Simulation summary

A surface Ti atom (bonded to 3 O, and to O of the adsorbate; 0.6 Å above the adsorbate-free surface's top heavy atom) beside reacted O3 (split into O (on Ti) and O2 (on Ti)) on fully oxygen-covered TiN(111), with the O adatoms extending the N sublattice and a third of them carrying H (adsorbate coverage of 1.08 per nm²) was studied in RPBE ΔSCF on r2SCAN+rVV10 geometries (remark: its lab check passed, but had no case like this; an idealized termination; its calibration, in a metal, may not carry over; other products may be lower), where its BE(Ti 2p3/2) relative to the Fermi edge with single-line experimental calibration equals 456.02 eV.
A surface Ti atom (bonded to 6 Si, and to N of the adsorbate; 0.1 Å below the adsorbate-free surface's top heavy atom) beside reacted NO (split into N (on Si and Ti) and O (on Si and Ti)) on bare C54-TiSi2(001) (coverage 0.64 per nm²) was studied in PBEsol ΔSCF on r2SCAN+rVV10 geometries (remark: its lab check passed, but had no case like this; the thin slab distorts; the surface is metastable, as it has a lower form; its calibration, in a metal, may not carry over; other products may be lower), where its BE(Ti 2p3/2) relative to the Fermi edge with single-line experimental calibration equals 453.88 eV.